First-principles data

When complex of C_S and an adjacent in-plane V_S in a free-standing 2H-phase MoS₂ monolayer is calculated with HSE (remark: such sites, shapes and spins missed their lab check), the net spin polarization N_↑ − N_↓ in the +1 charge state is 1 Bohr magnetons, the C–Mo bond length to the nearest neighbor (q = +1) is 1.98 angstrom, the Bader charge of C for the defect in charge state +1 is -0.88 e, the net spin polarization N_↑ − N_↓ in the 0 charge state is 0.0 Bohr magnetons, the C–Mo bond length to the nearest neighbor (q = 0) is 2.01 angstrom and the Bader charge of C for the defect in charge state 0 is -0.88 e.
When an O atom (bonded to 4 In; 3.12 Å from the defect) at an O vacancy holding one H (charge -1; as H on metal; the missing O was bonded to 4 In; nearest metals Ga at 1.7 Å, In at 1.7 Å, In at 1.8 Å, In at 3.2 Å and Zn at 3.6 Å) in a-InGaZnO (In:Ga:Zn = 4:1:1) is calculated with HSE06 on r2SCAN geometries (remark: such values missed their lab check; a learned potential made the glass; it may ionize in a larger cell; metals trap two of the electrons, and in HSE06 such forms are almost never as stable as charge +1), the nuclear quadrupole coupling constant C_Q of ¹⁷O is 1.85 MHz.
When tetragonal (P42/nmc) HfO2 with In on 6.25% of the cation sites and Ta on 6.25% of the cation sites (stress-free, one quasi-random Hf28In2Ta2O64 cell) is calculated with r2SCAN+rVV10, the average volume per cation is 33.24 Å³.
When the reaction MoOCl4* + Si* → MoOCl3* + SiCl* on Si-terminated tetragonal MoSi2(112) precovered with 16.9 Si per nm² (A = 1.24 nm²) is calculated with rev-vdW-DF2 (remark: this method missed its lab check on clean surfaces' barriers; the surface itself rearranges; the layer rearranges into a lower form than its reference; the layer has a lower arrangement that the search missed; the barrier may be too high, as the path starts above the reactants' lowest state; the barrier may be too low, as DFT didn't follow the whole path; DFT didn't follow the whole path), the ETS − EIS, with the reactants adsorbed separately as the initial state is 1.15 eV.
When *CH₃CH(CH₃)CH(CH₃)CH₃ → *CH₃CH(CH₃)C(CH₃)CH₃ + *H over Ru(0001) is calculated with harmonic transition-state theory on r2SCAN+rVV10//rev-vdW-DF2 (remark: the same calculation in rev-vdW-DF2 missed its lab check on barriers), the log10(kf/s⁻¹) at 200 °C is 5.4, the log10(kf/s⁻¹) at 300 °C is 6.6, the log10(kf/s⁻¹) at 400 °C is 7.4, the log10 of the reverse rate constant in s⁻¹ at 300 °C, per site at unit coverages is 6.1 and the common logarithm of the reaction probability per molecule striking the surface from the gas at 300 °C is -1.6.
We ran r2SCAN ΔSCF on r2SCAN+rVV10 geometries on a C atom (bonded to 4 C) of intact adsorbed tBuCOOH on amorphous Al2O3 with 7.2 OH per nm² (coverage 0.90 per nm²) (remark: one small patch, and a learned potential made the glass; the surface is metastable, as it has a lower form) and found that its C 1s BE (vs. E_vac of the adsorbate-free surface, one-point calibration to experiment) is 291.30 eV.
We ran transition-state theory on r2SCAN+rVV10 on the etch step SF6(g) → 3 F (each on 1 Ir) + SF3 (near the surface, with no covalent bond to it), where the SF3 is held as a cation (SF6 breaking its S-F bond) on bare iridium (111) facet (cell area 1.02 nm²) (remark: not checked against measurements; a structure isn't fully relaxed) and found that its log10 of the rate per empty site in s⁻¹ for gas-phase reactant at 1 Torr crossing the barrier at 25 °C is -4.3, its log10 of the rate per empty site in s⁻¹ for gas-phase reactant at 1 Torr crossing the barrier at 250 °C is -0.6, its log10 of the rate per empty site in s⁻¹ for gas-phase reactant at 1 Torr crossing the barrier at 600 °C is 1.6, its log10 of the kinetic constant in s⁻¹ for the adsorbed molecule passing over the barrier at 25 °C is 1.2, its log10 of the kinetic constant in s⁻¹ for the adsorbed molecule passing over the barrier at 250 °C is 6.7 and its log10 of the kinetic constant in s⁻¹ for the adsorbed molecule passing over the barrier at 600 °C is 9.8.
When gaseous WCl4(OH)⁻ (triplet, anion of: tetrachloro(hydroxo)tungsten) is calculated with ωB97X-D3(BJ), the zero-point energy is 0.518 eV, the lowest vibrational frequency in the harmonic approximation is 78 cm-1 and the highest normal-mode frequency (harmonic) is 3764 cm-1.
We ran transition-state theory on rev-vdW-DF2//r2SCAN+rVV10 (no better than guessing on published processes) on the initial uptake of isopropoxodimethylaluminium after the inhibitor (dimethylamino)trimethylsilane (100 Pa; a layer with a one-molecule gap in each cell wherever it stays) on bare Cu(111) versus amorphous SiO2 with 4.1 OH per nm² (precursor at 10 Pa) (remark: this method missed its lab check on sticking probabilities; first steps on ideal surfaces, not a film's selectivity; one patch of a glass that a learned potential made; the reference surface relaxed to a lower form; the slab has a lower form; this approach missed its lab check on selectivity; uptake on Cu(111) may be too high; uptake on SiO2 is rough) and found that its log10 uptake rate on Cu(111) minus log10 uptake rate on SiO₂ at 150 °C is 1.0.
When one NH3 molecule in amorphous SiBCN with 8 at.% H (Si₂₈B₂₄N₅₄C₈H₁₀ model) (bottleneck in one amorphous cell, ringed by 4 Si, 5 B and 9 N atoms, centred 1.65 Å from the closest atom of the unperturbed matrix, shortest contact d(N–H) = 1.84 Å) is calculated with r2SCAN on r2SCAN+rVV10 geometries (remark: not checked against measurements; the glass is a bond-switching model; for the intact gas, which may also react with the glass; a lower path may be missing), the Ea for permeation (highest transition state on the easiest route through the glass vs. the free gas) is 0.40 eV and the migration barrier from the lowest-energy site to the highest saddle point on the most favorable path through the glass is 1.53 eV.
When antisite disorder in RhSi (space group Pnma) (long-range order parameter 0.76, where 1 is ordered and 0 random) is calculated with GGA-PBEsol (remark: the lattice partly rebuilt itself on relaxing; a cell changed shape, which a film might not allow), the smallest nearest-neighbour separation between rhodium atoms is 2.50 angstrom, the smallest separation between any rhodium atom and its nearest silicon neighbour is 2.22 angstrom and the smallest nearest-neighbour separation between silicon atoms is 2.33 angstrom.
When the clean Al(110) surface after uptake of 2.2 Cl atoms/nm² (cell area 0.90 nm²) is calculated with RPBE//r2SCAN+rVV10 (remark: r2SCAN+rVV10 missed its lab check on level shifts), the electronic work function is 4.96 eV and the ΔWF vs. unmodified surface is 0.93 eV.